Computed values

Cu2CdSnTeS3 [Cm, monoclinic]; HSE06 hybrid DFT; calculated energy gap: 0.8 eV
SmPt4Al6 [P-6m2, hexagonal], magnesium interstitial defect (Mg_i); r2SCAN meta-GGA (remark: with one Al atom pushed out of its site, with the framework broken); Mg–host binding energy for a single guest atom: -2.75 eV
Pr17Dy6InO36 [P1]; HSE06 hybrid DFT (remark: 4f levels left out); calculated energy gap: 5.0 eV
Co19Si8B4(110) surface [C2, monoclinic]; r2SCAN meta-GGA; surface energy: 2.4 J/m2
Zr36Al [P-3m1], no spin; r2SCAN meta-GGA; average volume per atom: 24 Å³ per atom
LaB3O6 [C2/c]; HSE06 hybrid DFT; calculated energy gap: 7.4 eV
ordered Mg0.4Cd0.6Se [I-4m2, tetragonal]; r2SCAN+rVV10; shear elastic modulus: 15 GPa; E-modulus: 42 GPa
orthorhombic Ni4Nb2O9 [Pbcn, orthorhombic]; r2SCAN meta-GGA; maximum local moment m_max: 1.60 Bohr magnetons; magnetization: 0.00 T; energy gain of the FM state over the most stable alternative spin configuration: -25 meV per magnetic atom
HgInAlO4(110) surface [Imma, orthorhombic]; r2SCAN meta-GGA (remark: with the H2O split); Ead of H2O on a metal(loid) cation: -0.83 eV; cation-site adsorption energy of H2O relative to that of NH3: 0.11 eV
Pr3NbO4I6 [P63/m, hexagonal]; DD-RSH-CAM (remark: 4f levels left out); calculated fundamental gap at the DD-RSH-CAM level: 2.77 eV
Zr4NbC5 [I4/mmm, tetragonal], neutral carbon monovacancy (V_C), carbon chemical potential at its upper limit; r2SCAN meta-GGA; defect formation energy: 0.1 eV
CsErCdTe3 [Cmcm, orthorhombic]; r2SCAN meta-GGA; formation energy from the elements: -1.3 eV/atom
Cs4Sc3InP8S28 [C2, monoclinic]; HSEsol; calculated band gap with SOC: 3.20 eV; mass per unit volume: 2.75 g/cm^3; signed distance to the hull of all other phases (positive above): 0 meV atom⁻¹
gamma-Nb4N3 [I4/mmm, tetragonal], boron interstitial defect (B_i); r2SCAN meta-GGA (remark: sensitive to the k-mesh); B–host binding energy for a single guest atom: 0.70 eV
FeB-type LaCu(101) surface; r2SCAN meta-GGA (remark: on (101), N next to La, H to Cu and La); r2SCAN activation energy for dissociation of adsorbed NH3: 0.63 eV; r²SCAN co-adsorption energy of adjacent NH3 fragments: -1.96 eV; NH3 dissociation TS energy (r2SCAN): -0.085 eV
Mg3Hg12RuSe16 [Cm, monoclinic]; r2SCAN+rVV10; magnetic moment: 0.0 μ_B/atom